Simulation summary

Within rev-vdW-DF2, the reaction HI* → H* + I* on Rh(111) precovered with 11.9 F per nm² (1.01 nm² cell) (remark: not checked against measurements; an adsorbed state may be short-lived) is found to have a reaction energy for separately adsorbed reactants and products of -0.57 eV.

Within RPBE//r2SCAN+rVV10, the reaction Ga-O-H* + SiMe3(NMe2) → Ga-O-SiMe3* + HNMe2 (next cycle's ligand exchange; following O-H* + GaMe3 → O-GaMe2* + CH4 and then O-GaMe2* + H2O → O-GaMe(OH)* + CH4 and then O-GaMe(OH)* + H2O → O-Ga(OH)2* + CH4; the grafted Ga is bonded to one O and one OH of the surface) on α-cristobalite SiO₂(101) at a hydroxyl coverage of 4.9 nm⁻² (one OH per silanol Si) (cell area 1.63 nm²) (remark: not checked against measurements; the starting surface has a lower form) is found to have a reaction energy after byproduct desorption, relative to the separated reactants of -0.64 eV, an energy of reaction ΔE_r at the most favourable site studied (reactants and products both separated) of -0.55 eV, an energy of the adsorbed products relative to the separated reactants, prior to desorption of -0.41 eV and a desorption energy of the gaseous byproduct of -0.23 eV.

Within rev-vdW-DF2, the reaction HF* → F* + H* on Al/Cu-terminated η2-CuAl(001) (axes b < c < a) (remark: not checked against measurements) is found to have a reaction energy for separately adsorbed reactants and products of -1.70 eV.

Within r2SCAN+rVV10, the reaction O-H* + O-AlMe(OiPr)* → (O)2Al(OiPr)* + CH4 (later ligand exchange; following O-H* + AlMe2(OiPr) → O-AlMe(OiPr)* + CH4; the grafted Al is bonded to two O and one OH of the surface) on hydroxylated monoclinic HfO₂(001) surface bearing 7.6 bridging OH per nm² (cell area 1.06 nm²) (remark: not checked against measurements) is found to have a ΔE_rxn (to separated products) of 0.12 eV, a reaction energy with the products still adsorbed of -0.16 eV and a desorption energy of the gaseous byproduct of 0.28 eV.

Within RPBE//rev-vdW-DF2, the reaction Hf(HN(CH3)2)(N(CH3)2)Cp(NH)* → Hf(N(CH3)2)Cp(NH)* + HN(CH3)2* on Hf/N-terminated HfN(100) (remark: this method puts whole depositions too far uphill) is found to have a reaction energy for separately adsorbed reactants and products of -1.37 eV.

Within HSE06-D3(BJ)//r2SCAN+rVV10, the reaction SnH2* → Sn* + H2(g) (elimination from an adsorbed fragment; the group's H leaves with one of its own H atoms) bridging the two atoms of one dimer (Ge and Ge) on otherwise uncovered germanium (001) surface with 2×1 periodicity (2.56 nm² supercell) (remark: not checked against measurements; the surface rearranged as it relaxed) is found to have a reaction energy including product desorption of 0.16 eV, a ΔE_rxn (adsorbed products, before desorption) of 0.06 eV and a desorption energy E_des (gaseous product) of 0.10 eV.

the reaction Ni(acac)2* → Ni(acac)* + acac* on Al-terminated NiAl(100) (acac: acetylacetonate) was studied in r2SCAN+rVV10//rev-vdW-DF2 (remark: this method puts whole depositions too far uphill), where its reaction energy for separately adsorbed reactants and products equals -0.60 eV.

The reaction W-O + H2 → W-H + H-O of one molecule with one W-O bond in WO₃ glass (average of 3 typical bonds) was studied in PBE0-D3(BJ) on r2SCAN+rVV10 geometries (remark: the same calculation in r2SCAN+rVV10 missed its lab check on reaction energies; a learned potential made the glass; its cells are open ones, with large voids; the search is unsure in glasses with a metal; reducing the cations instead may be far more favourable; at some sites the attacked bond doesn't fully break), where its energy of reaction from the separated gas molecule and glass, negative when energetically favored equals 0.75 eV.

Within rev-vdW-DF2, the reaction AlCl2I* → AlClI* + Cl* on Al/Cu-terminated θ-CuAl2(101) (remark: this method puts whole depositions too far uphill) is found to have a reaction energy for separately adsorbed reactants and products of 0.01 eV.

The reaction Ti-O + CH3OH → Ti-OCH3 + H-O of one molecule with one Ti-O bond in TiO₂ glass (single reaction site picked for a low TS: breaking bond 2.08 Å, first shell of attacked Ti 5 O, first shell of leaving O 2 Ti, angle at leaving atom 143°) was studied in rev-vdW-DF2 on r2SCAN+rVV10 geometries (remark: the same calculation in r2SCAN+rVV10 missed its lab check on reaction energies; a learned potential made the glass; other bonds change too; the search is unsure in glasses with a metal; the attacked bond doesn't fully break), where its energy of reaction from the separated gas molecule and glass, negative when energetically favored equals 0.09 eV.

Within rev-vdW-DF2, the bond-breaking step BH₃* → BH₂* + H* on chlorine-precovered ruthenium (0001), 6.9 Cl nm⁻² (supercell area of 1.02 nm²) (remark: not checked against measurements) is found to have a reaction energy for separately adsorbed reactants and products of -0.32 eV.

the reaction Pt(CH₂CHCH₂)₂* + O* → Pt(CH₂CHCH₂)(CH₂CHCH)* + OH* on the Pt(111) surface was studied in rev-vdW-DF2 (remark: this method puts whole depositions too far uphill), where its reaction energy for separately adsorbed reactants and products equals 0.01 eV.

Within r2SCAN+rVV10//rev-vdW-DF2, the reaction EtCpH* → (EtCp)* + H* on Al-terminated Ni2Al3(10-11) (EtCpH: 1-ethylcyclopentadiene) (remark: not checked against measurements) is found to have a reaction energy for separately adsorbed reactants and products of -0.23 eV.

The reaction H* + H* → H2(g) (recombinative desorption) at two bonded surface atoms (B-H and N-H) on otherwise adsorbate-free GaN(101̄0) surface (1.32 nm² supercell) was studied in ωB97M-V//r2SCAN+rVV10 (remark: not checked against measurements), where its reaction energy including product desorption equals 0.79 eV, its ΔE_rxn (adsorbed products, before desorption) equals 0.68 eV and its desorption energy E_des (gaseous product) equals 0.11 eV.

Within RPBE//rev-vdW-DF2, the reaction SiH2I2* → SiH2I* + I* on Si-terminated MnP-type RhSi(011) (axes b < a < c) precovered with 4.4 CH2CHCH2 per nm² (1.58 nm² cell) (remark: not checked against measurements; the layer rearranges into a higher form than its reference, and a lower one may exist) is found to have a reaction energy for separately adsorbed reactants and products of 1.29 eV.

the reaction MoHCp2* → MoH(Cp)* + (Cp)* on Mo/Si-terminated tetragonal MoSi2(110) was studied in r2SCAN+rVV10//rev-vdW-DF2 (remark: this method puts whole depositions too far uphill), where its reaction energy for separately adsorbed reactants and products equals -0.86 eV.

Within HSE06-D3(BJ)//r2SCAN+rVV10, the reaction SiH2Cl2(g) + H* → SiH2Cl* + HCl(g) (exchange with a surface group; the molecule's Cl atom bonds to the surface group's H atom, and the rest of the molecule stays on the surface) at a surface In atom on H-covered InN(0001) surface (0.75 ML H coverage, 1.30 nm² surface cell) (remark: not checked against measurements; other bonds change too) is found to have a net reaction energy including product desorption, from separated reactants to separated products of 0.31 eV, a ΔE_rxn from the separated reactants to the adsorbed products, prior to desorption of -0.52 eV and a desorption energy E_des (gaseous product) of 0.83 eV.

cyclo[C(CH₃)(SiH₂)CHCHCHCH]* → cyclo[C(CH₃)(SiH)CHCHCHCH]* + H* on the Sc/Si-terminated ScSi(010) surface (axes c < a < b) was studied in rev-vdW-DF2 (remark: not checked against measurements), where its reaction energy for separately adsorbed reactants and products equals -0.10 eV.

The ligand transfer F* + Al(CH3)3 → CH3* + AlF(CH3)2, which hands CH3 to a top Mg atom (originally bonded to 5 F; already with 1 CH3 in place of as many F) on MgF2(110) (1.58 nm² cell) was studied in r2SCAN+rVV10 (remark: not checked against measurements; a state may be metastable), where its overall reaction energy for the lowest-energy surface structure found, separated reactants to separated products equals 1.47 eV.

The reaction Se-Se + HCl → Se-Cl + H-Se of one molecule with one Se-Se bond in GeSe₂ glass (lowest of all such bonds tested) was studied in r2SCAN on r2SCAN+rVV10 geometries (remark: the same calculation in r2SCAN+rVV10 missed its lab check on reaction energies; a learned potential made the glass; the attacked bond doesn't fully break), where its energy of reaction from the separated gas molecule and glass, negative when energetically favored equals 0.41 eV.

Within rev-vdW-DF2, the splitting of surface-bound SiHI into surface-bound SiI and one hydrogen adatom on the silicon/titanium-terminated (131) face of C54 TiSi₂ (a-axis shortest, c-axis longest) (remark: not checked against measurements) is found to have a reaction energy for separately adsorbed reactants and products of -0.04 eV.

The reaction SiH4(g) + H* → SiH3* + H2(g) (exchange with a surface group; the molecule's Si atom gives one of its own H atoms to the leaving group, and takes the surface's) at a surface Si atom on H-terminated 4H-SiC(0001) (0.98 nm² supercell) was studied in ωB97M-V//r2SCAN+rVV10 (remark: not checked against measurements; the path's product lies well above the lowest), where its net reaction energy including product desorption, from separated reactants to separated products equals 1.85 eV, its ΔE_rxn from the separated reactants to the adsorbed products, prior to desorption equals 1.80 eV and its desorption energy E_des (gaseous product) equals 0.05 eV.

The reaction Si-H + HCl → Si-Cl + H2 of one molecule with one Si-H bond in silicon-rich hydrogenated amorphous silicon nitride (SiN:H) with 13% H (modelled as Si52N56H16) (at one 1.48 Å bond picked for a low transition state, with the attacked Si bonded to 1 H and 3 N, and the leaving H to 1 Si) was studied in PBE0-D3(BJ) on r2SCAN+rVV10 geometries (remark: the same calculation in r2SCAN+rVV10 missed its lab check on reaction energies; the glass is a bond-switching model), where its reaction energy ΔE (from the isolated molecule and bare glass, byproduct released as gas, negative if favorable) equals -0.81 eV.

Within PBE0-D3(BJ) on r2SCAN+rVV10 geometries, the reaction Sr-O + NH3 → Sr-NH2 + H-O of one molecule with one Sr-O bond in SrTiO₃ glass (2.61 Å bond (low-product choice), Sr attacked with 8 O neighbours, leaving O with 1 Ti and 3 Sr neighbours at 87°, 104° and 159° to the bond) (remark: the same calculation in r2SCAN+rVV10 missed its lab check on reaction energies; a learned potential made the glass; other bonds change too; the search is unsure in glasses with a metal; the attacked bond doesn't fully break) is found to have an energy of reaction from the separated gas molecule and glass, negative when energetically favored of -0.07 eV.